First-principles data

O3-NaCoO2 (space group R-3m), at 10 GPa | MACE-MPA-0 (machine-learned potential) | cell volume per atom: 9 A^3/atom
barium titanium tin oxide (Ba2TiSnO6) (space group P4/mmm) | rigid-ion Morse (force field) | cell volume per atom: 13 A^3/atom